| compound | space group | case | functional | remark | result |
|---|---|---|---|---|---|
| monoclinic Li₅InO₄ | C2/m, no. 12 | - | r2SCAN | - | static dielectric constant 7.7 |
| tetragonal Hf₄PdCu | P4/mmm, no. 123 | - | PBEsol | - | resistivity times mean free path, ρλ (in the basal plane) 14.73 10⁻¹⁶ Ω m²; resistivity times mean free path, ρλ (along c) 35.26 10⁻¹⁶ Ω m²; Poisson's ratio (Hill average) 0.326; longitudinal speed of sound in a polycrystal 3.995 km/s; transverse speed of sound in a polycrystal 2.029 km/s; elastic Debye temperature 256.2 K |
| half-Heusler YNiSb | - | - | PBEsol | - | formation energy -0.95 eV/atom |
| tetragonal LuY₂Cu | P4/mmm, no. 123 | in the LaY₂Cu lattice | r2SCAN | - | density of states within about 0.2 eV of the Fermi level 1.451 states/eV per atom; mean Fermi velocity 2.407 10⁵ m/s; Drude plasma energy (mean over directions) 3.148 eV; Drude plasma energy (in the basal plane) 3.623 eV; Drude plasma energy (along c) 1.864 eV; resistivity times mean free path, ρλ (mean over directions) 16.53 10⁻¹⁶ Ω m² |
| rhombohedral BaSe (barium selenide) | R3m, no. 160 | - | r2SCAN | - | lowest optical phonon at the zone centre (negative if imaginary) 65.43 cm⁻¹; mean lattice thermal conductivity at 300 K 3.540 W/(m K); lattice thermal conductivity across the c axis at 300 K 3.608 W/(m K); lattice thermal conductivity along the c axis at 300 K 3.405 W/(m K); mean lattice thermal conductivity at 300 K with a single isotope of each element 3.592 W/(m K) |
| rhombohedral CdHgS₂ | R3m, no. 160 | at p = 1.5 GPa | HSE06 | - | lattice constant a 4.144 Å; lattice constant c 40.54 Å; density 6.232 g/cm³; mean distance to the nearest neighbour 2.535 Å; shortest distance from Cd to its first shell of neighbours 2.530 Å; longest distance from Cd to its first shell of neighbours 2.533 Å |
| monoclinic Ag₂ZnSnS₄ (silver zinc tin sulfide) | Pc, no. 7 | (001)-plane biaxial strain: +0.75% | HSE06 | - | volume 23.5 Å³/atom |
| Sr2AlTaO6 | I4/m | - | r2SCAN | - | formation energy -3.37 eV/atom |
| tetragonal InAlP₂ | P4̄m2, no. 115 | (100)-plane biaxial strain: -3% | r2SCAN | - | lattice constant c 11.06 Å; density 3.824 g/cm³; mean distance to the nearest neighbour 2.407 Å; shortest distance from In to its first shell of neighbours 2.489 Å; longest distance from In to its first shell of neighbours 2.516 Å; strain normal to the (100) plane 2.205 % |
| orthorhombic Na₂AgF₃ | Immm, no. 71 | - | SevenNet-l3i5+D3(BJ) (machine-learned potential) | without LO-TO splitting | highest zone-center phonon 281 cm-1 |
| cubic In₄Sb₃Bi | P4̄3m, no. 215 | - | mBEEF | - | volume 35.9 Å³/atom |
| ZrPt2 | Immm | on the lattice of NbPt2 | r2SCAN | - | density of states within about 0.2 eV of the Fermi level 0.460 states/eV per atom; mean Fermi velocity 6.439 10⁵ m/s |
| LuSc2InN4 | Pmmm | - | r2SCAN | - | formation energy -1.56 eV/atom |
| tetragonal LaFe₂C₂ | I4/mmm, no. 139 | (001)-plane biaxial strain: +4.5% | r2SCAN | - | lattice constant a 3.595 Å; lattice constant c 9.955 Å; density 7.088 g/cm³; mean distance to the nearest neighbour 2.171 Å; shortest distance from C to its first shell of neighbours 1.947 Å; longest distance from C to its first shell of neighbours 1.947 Å |
| monoclinic Mg₂OsRuO₈ | P2, no. 3 | - | PBEsol | doubtful | bulk modulus 140 GPa |
| tetragonal Mg₃AuAg₂ | P4/mmm, no. 123 | - | EAM (force field) | - | elastic constant C11 71.29 GPa; elastic constant C12 87.41 GPa; elastic constant C13 76.94 GPa; elastic constant C33 86.65 GPa; elastic constant C44 47.93 GPa |